Computed values

ordered Ge₀.₂₅Si₀.₇₅ in Pmc2₁, no. 26, (010) surface, hydrogen-terminated film, 6.7 Å thick by PBEsol => excess energy per unit surface area vs. the bulk and free H₂ molecules 0.227 J/m^2